Calculations on a Zn atom (bonded to 3 O; to 4 O without the defect; 2.41 Å from the defect) at an O vacancy holding one H (charge +1; as H on metal; the missing O was bonded to 2 Ga and 2 Zn; nearest metals Ga at 1.8 Å, Ga at 2.1 Å, Zn at 2.4 Å, Zn at 2.4 Å and Zn at 3.5 Å) in amorphous ternary oxide containing gallium and zinc in a mole ratio of 1 to 1 with r2SCAN (remark: not checked against measurements; a learned potential made the glass; without the cell's charged background, about 0.2 eV higher per unit of positive charge; with the core hole its sign may differ) yield an initial-state ΔBE(Zn 1s) vs. the Zn mean in the defect-free film of 0.98 eV and an initial-state Zn 1s core-level binding energy shift relative to the same atom in the defect-free structure of 0.74 eV.
Calculations on a Zn atom (bonded to 5 O; 3.38 Å from the defect) at interstitial H (charge -1; as H on metal; nearest metals Zn at 1.6 Å, Zn at 1.9 Å, Zn at 2.1 Å, Zn at 3.0 Å and Zn at 3.1 Å) in amorphous In-Zn oxide (In:Zn = 1:5) with r2SCAN (remark: not checked against measurements; a learned potential made the glass; usually not the lowest form at this charge; without the cell's charged background, about 0.2 eV higher per unit of positive charge; with the core hole its sign may differ) yield an initial-state ΔBE(Zn 1s) vs. the Zn mean in the defect-free film of -0.04 eV and an initial-state Zn 1s core-level binding energy shift relative to the same atom in the defect-free structure of 0.00 eV.
With r2SCAN, we obtain for a Zn atom (bonded to 4 O; 2.40 Å from the defect) at interstitial H (charge +1; as a hydroxyl; nearest metals Zn at 2.3 Å, Zn at 2.4 Å, Zn at 2.5 Å, Zn at 2.8 Å and In at 3.3 Å) in amorphous ternary oxide containing indium and zinc in a mole ratio of 1 to 3 (remark: not checked against measurements; a learned potential made the glass; includes a lasting rearrangement of the glass; without the cell's charged background, about 0.2 eV higher per unit of positive charge; with the core hole its sign may differ) an initial-state ΔBE(Zn 1s) vs. the Zn mean in the defect-free film of 0.03 eV and an initial-state Zn 1s core-level binding energy shift relative to the same atom in the defect-free structure of 0.20 eV.
Calculations on a Zn atom (bonded to 4 O; 2.55 Å from the defect) at an O vacancy holding two H (charge 0; as two H on metals; the missing O was bonded to 2 In and 2 Zn; nearest metals Zn at 1.9 Å, In at 2.4 Å, Zn at 2.6 Å, In at 2.8 Å and Zn at 3.0 Å) in amorphous ternary oxide containing indium and zinc in a mole ratio of 1 to 2 with r2SCAN (remark: not checked against measurements; a learned potential made the glass; with the core hole its sign may differ) yield an initial-state ΔBE(Zn 1s) vs. the Zn mean in the defect-free film of 0.02 eV and an initial-state Zn 1s core-level binding energy shift relative to the same atom in the defect-free structure of 0.02 eV.
Calculations on a Zn atom (bonded to 3 O; 3.44 Å from the defect) at an O vacancy holding two H (charge 0; as two H on metals; the missing O was bonded to 3 Ga; nearest metals Ga at 1.7 Å, Ga at 1.9 Å, Ga at 2.3 Å, Ga at 3.3 Å and Ga at 3.4 Å) in amorphous Ga-Zn oxide (Ga:Zn = 5:1) with r2SCAN (remark: not checked against measurements; a learned potential made the glass; with the core hole its sign may differ) yield an initial-state ΔBE(Zn 1s) vs. the Zn mean in the defect-free film of 0.28 eV and an initial-state Zn 1s core-level binding energy shift relative to the same atom in the defect-free structure of 0.08 eV.
Calculations on a Zn atom (bonded to 5 O; 3.94 Å from the defect) at an O vacancy (charge 0; the missing O was bonded to 1 Ga and 3 Zn; nearest metals Ga at 1.4 Å, Zn at 1.6 Å, Zn at 2.2 Å, Zn at 2.3 Å and Zn at 3.2 Å) in amorphous Ga-Zn oxide (Ga:Zn = 1:2) with r2SCAN (remark: not checked against measurements; a learned potential made the glass; with the core hole its sign may differ) yield an initial-state ΔBE(Zn 1s) vs. the Zn mean in the defect-free film of -0.03 eV and an initial-state Zn 1s core-level binding energy shift relative to the same atom in the defect-free structure of -0.11 eV.
Calculations on a Zn atom (bonded to 3 O and 1 H; to 4 O without the defect; 1.87 Å from the defect) at an O vacancy holding one H (charge +1; as H on metal; the missing O was bonded to 1 Ga and 2 Zn; nearest metals Ga at 1.9 Å, Zn at 1.9 Å, Zn at 2.5 Å, Ga at 3.3 Å and Zn at 3.4 Å) in amorphous multicomponent oxide with In, Ga and Zn cations in a mole ratio of 1:1:2 with r2SCAN (remark: not checked against measurements; a learned potential made the glass; without the cell's charged background, about 0.2 eV higher per unit of positive charge; with the core hole its sign may differ) yield an initial-state ΔBE(Zn 1s) vs. the Zn mean in the defect-free film of 0.66 eV and an initial-state Zn 1s core-level binding energy shift relative to the same atom in the defect-free structure of 1.10 eV.
Calculations on a Zn atom (bonded to 3 O and 1 H; to 4 O without the defect; 1.66 Å from the defect) at an O vacancy holding one H (charge -1; as H on metal; the missing O was bonded to 1 In, 1 Ga and 2 Zn; nearest metals Zn at 1.9 Å, Zn at 2.0 Å, Ga at 2.0 Å, In at 2.2 Å and Zn at 2.8 Å) in amorphous multicomponent oxide with In, Ga and Zn cations in a mole ratio of 1:3:6 with r2SCAN (remark: not checked against measurements; a learned potential made the glass; it may ionize in a larger cell; metals trap two of the electrons, and in HSE06 such forms are almost never as stable as charge +1; without the cell's charged background, about 0.2 eV higher per unit of positive charge; with the core hole its sign may differ) yield an initial-state ΔBE(Zn 1s) vs. the Zn mean in the defect-free film of 0.70 eV and an initial-state Zn 1s core-level binding energy shift relative to the same atom in the defect-free structure of 0.54 eV.
Calculations on a Zn atom (neighbours O at 1.92, 1.94, 2.00 and 2.07 Å; nearest metal Zn at 2.95 Å) in amorphous ternary oxide containing indium and zinc in a mole ratio of 2 to 1 (defect-free, quenched sample 3) with r2SCAN (remark: not checked against measurements; a learned potential made the glass) yield an initial-state ΔBE(Zn 1s) vs. the Zn mean in the defect-free film of 0.05 eV.
Calculations on a Zn atom (bonded to 4 O; 3.14 Å from the defect) at an O vacancy holding one H (charge -1; as H on metal; the missing O was bonded to 2 In and 1 Ga; nearest metals Ga at 2.0 Å, In at 2.4 Å, In at 2.4 Å, Zn at 3.1 Å and Ga at 3.1 Å) in amorphous multicomponent oxide with In, Ga and Zn cations in a mole ratio of 2:1:3 with r2SCAN (remark: not checked against measurements; a learned potential made the glass; it may ionize in a larger cell; metals trap two of the electrons, and in HSE06 such forms are almost never as stable as charge +1; includes a lasting rearrangement of the glass; without the cell's charged background, about 0.2 eV higher per unit of positive charge; with the core hole its sign may differ) yield an initial-state ΔBE(Zn 1s) vs. the Zn mean in the defect-free film of -0.07 eV and an initial-state Zn 1s core-level binding energy shift relative to the same atom in the defect-free structure of -0.01 eV.
With r2SCAN, we obtain for a Zn atom (bonded to 4 O; 2.85 Å from the defect) at interstitial H (charge -1; as a hydroxyl; nearest metals In at 2.2 Å, Zn at 2.3 Å, Zn at 2.3 Å, Zn at 2.5 Å and Zn at 2.8 Å) in amorphous In-Zn oxide (In:Zn = 1:1) (remark: not checked against measurements; a learned potential made the glass; it may ionize in a larger cell; metals trap two of the electrons, and in HSE06 such forms are almost never as stable as charge +1; without the cell's charged background, about 0.2 eV higher per unit of positive charge; with the core hole its sign may differ) an initial-state ΔBE(Zn 1s) vs. the Zn mean in the defect-free film of 0.06 eV and an initial-state Zn 1s core-level binding energy shift relative to the same atom in the defect-free structure of 0.07 eV.
Calculations on a Zn atom (bonded to 4 O; 3.78 Å from the defect) at an O vacancy (charge +2; the missing O was bonded to 4 Zn; nearest metals Zn at 2.0 Å, Zn at 2.1 Å, Zn at 2.1 Å, Zn at 2.3 Å and Ga at 3.3 Å) in amorphous multicomponent oxide with In, Ga and Zn cations in a mole ratio of 5:1:6 with r2SCAN (remark: not checked against measurements; a learned potential made the glass; without the cell's charged background, about 0.2 eV higher per unit of positive charge; with the core hole its sign may differ) yield an initial-state ΔBE(Zn 1s) vs. the Zn mean in the defect-free film of 0.06 eV and an initial-state Zn 1s core-level binding energy shift relative to the same atom in the defect-free structure of -0.14 eV.
Calculations on a Zn atom (bonded to 5 O; 3.06 Å from the defect) at interstitial H (charge -1; as a hydroxyl; nearest metals Zn at 2.3 Å, Zn at 2.3 Å, Zn at 2.4 Å, Zn at 2.6 Å and Zn at 2.9 Å) in amorphous Ga-Zn oxide (Ga:Zn = 1:5) with r2SCAN (remark: not checked against measurements; a learned potential made the glass; it may ionize in a larger cell; metals trap two of the electrons, and in HSE06 such forms are almost never as stable as charge +1; includes a lasting rearrangement of the glass; without the cell's charged background, about 0.2 eV higher per unit of positive charge; with the core hole its sign may differ) yield an initial-state ΔBE(Zn 1s) vs. the Zn mean in the defect-free film of -0.03 eV and an initial-state Zn 1s core-level binding energy shift relative to the same atom in the defect-free structure of 0.01 eV.